Computed values

r2SCAN+rVV10 gives IrRh<sub>3</sub>S<sub>6</sub> (No. 2) a shear modulus of elasticity of 93 GPa and a Young's modulus (Y) of 237 GPa.
r²SCAN predicts that Mg2Zr2(TeO6)(BO3)2 (C2) has a shear modulus of elasticity of 90 GPa and a Young's modulus (Y) of 229 GPa.